DFT results

Q: What does r2SCAN meta-GGA give for SrCa2Sn9 (P4/mmm)?
A: The computed band gap is 0.0 eV.

Task: estimate the HSE06 hybrid DFT result for K3UGe2O8 (P-3m1).
Answer: computed band gap 3.8 eV

Task: estimate the HSE06 hybrid DFT result for PbTiTaO6 (No. 163).
Answer: computed band gap 0.0 eV

Task: estimate the HSE06 hybrid DFT result for CaYAgTe3 (No. 11).
Answer: computed band gap 1.2 eV

Task: estimate the HSE06 hybrid DFT result for Zn3I2Cl4 (No. 115).
Answer: computed band gap 2.8 eV

Task: estimate the HSE06 hybrid DFT result for In3ZrS6 (No. 11).
Answer: computed band gap 0.0 eV

Q: What does r2SCAN meta-GGA give for Mg2Pt3Si2 (No. 160)?
A: The computed band gap is 0.0 eV.

Task: estimate the HSE06 hybrid DFT result for Sb4(P2Se6)3 (No. 14).
Answer: computed band gap 2.1 eV

Task: estimate the HSE06 hybrid DFT result for C14H12ClN5 (No. 2).
Answer: computed band gap 4.2 eV

Task: estimate the HSE06 hybrid DFT result for Li2PdP2O7 (No. 74).
Answer: computed band gap 3.0 eV

Q: What does r2SCAN meta-GGA give for Sc2Pt3 (No. 43)?
A: The computed band gap is 0.0 eV.

Task: estimate the HSE06 hybrid DFT result for BaNiGe (No. 12).
Answer: computed band gap 0.0 eV

Q: What does HSE06 hybrid DFT give for Ba2IrF8 (C2/m)?
A: The computed band gap is 2.2 eV.

Q: What does r2SCAN+U give for Fr2PuO5 (P4/mmm)?
A: The computed band gap is 0.0 eV.

Task: estimate the r2SCAN+rVV10 result for C6H7K2NO9S (No. 2).
Answer: computed band gap 2.1 eV

Q: What does HSE06 hybrid DFT give for NH4CsBr2 (No. 141)?
A: The computed band gap is 5.2 eV.

Task: estimate the HSE06 hybrid DFT result for Mg2Ga2Se2S3 (No. 164).
Answer: computed band gap 2.5 eV

Task: estimate the r2SCAN+rVV10 result for MnZrSe4 (No. 10).
Answer: computed band gap 0.0 eV

Task: estimate the HSE06 hybrid DFT result for RbDy(SO4)2 (Pnna) (remark: 4f levels left out).
Answer: computed band gap 7.8 eV

Task: estimate the HSE06 hybrid DFT result for AuTi3N2 (P63/mmc).
Answer: computed band gap 0.0 eV

Q: What does HSE06 hybrid DFT give for gold monoselenide (No. 87)?
A: The computed band gap is 0.0 eV.
In experiments on AuSe (β, C2/m), the band gap is 0.7 eV (bulk).

Q: What does r2SCAN meta-GGA give for BaYPt2 (No. 123)?
A: The computed band gap is 0.0 eV.

Task: estimate the r2SCAN+rVV10 result for barium zirconium selenide (No. 221).
Answer: computed band gap 0.4 eV

Q: What does r2SCAN meta-GGA give for Ta2Ni9Cu (No. 123)?
A: The computed band gap is 0.0 eV.